crystal; symmetry; case; functional; remark; result; observed
monoclinic La5NSe4; C2/m, #12; (131) face; r2SCAN meta-GGA; -; WF 2.22 eV; -
triclinic PtPdZnCdSm2La2O12; P-1, #2; -; HSEsol; 4f levels left out; calculated bandgap 3.09 eV; -
orthorhombic V2NiO6; Pbam, #55; -; r2SCAN+U; the magnetic order is undecided; magnetic moment 0.22 μB per atom; -
trigonal SnRh3Li2; P-3m1, #164; -; r2SCAN+rVV10; -; "crystal density 8.88 g/cm^3; decomposition energy ΔE_d (compound minus competing phases) 120 meV per atom; E_coh 4.34 eV per atom; total DOS at the Fermi energy 0.50 per eV per atom"; -
LiCaTeI; P-3m1; (0001) surface, against: InP; HSE06, as a correction to r2SCAN+rVV10; -; "E_vac − E_VBM (HSE06) 6.46 eV; electron affinity (EA) from the HSE06 hybrid functional 2.85 eV"; -
monoclinic Al2Hg2Li4SiS9; C2, #5; -; r2SCAN meta-GGA; -; "shear elastic modulus 20 GPa; tensile modulus 52 GPa"; -
PtO2; Pa-3; -; B3LYP; -; cell volume per atom 10.1 Å3/atom; -
Rb2BaMo2O8; R-3m; -; r2SCAN+rVV10; -; K_0 42 GPa; -
ZnO; Cmcm; (001) surface; r2SCAN meta-GGA; -; ionization potential (IP) 5.42 eV; ZnO (P63mc): ionisation energy 7.82 eV (photoemission threshold)
orthorhombic SnAlTaTi5O; Pmn21, #31; (010) face; GGA-PBEsol; -; surface formation energy 2.03 J/m^2; -
cubic GaCo3B; Pm-3m, #221; -; r2SCAN meta-GGA; -; "crystal density 8.04 g/cm^3; decomposition energy ΔE_d (compound minus competing phases) 188 meV per atom; E_coh 4.64 eV per atom; total DOS at the Fermi energy 0.35 per eV per atom"; -
spinel Rh2MnO4; -; -; r2SCAN+U; -; "crystal density 6.70 g/cm^3; decomposition energy ΔE_d (compound minus competing phases) -15 meV per atom"; -
orthorhombic Y2SiO4Te; Pbcm, #57; -; G0W0 with spin-orbit coupling; -; calculated bandgap 3.40 eV; -
monoclinic V7FeAg7BaF48; C2/m, #12; -; r2SCANh; the magnetic order is undecided; "max. atomic moment 3.37 μB; saturation magnetic polarisation J_s 0.05 T"; -
tetragonal GaPtBaO; P4/nmm, #129; -; r2SCAN meta-GGA; -; cell volume per atom 19.3 Å3/atom; -
monoclinic V5CrF24; P2, #3; (010) face; HSE06, as a correction to r2SCAN+rVV10; from the mean of two faces 0.6 eV apart; "E_vac − E_VBM (HSE06) 9.35 eV; E_vac − E_CBM (HSE06, most stable face) 6.68 eV"; -